tungstenite (tungsten disulfide) (space group No. 194), Cl dopant on a S site (ClS); HSE06; nearest-neighbour distance d_NN of Cl (neighbour: W), charge 0: 2.46 Å; off-centre displacement of the Cl atom at charge 0: 0.28 Å; nearest-neighbour distance d_NN of Cl (neighbour: W), charge -1: 2.48 Å; off-centre displacement of the Cl atom at charge -1: 0.53 Å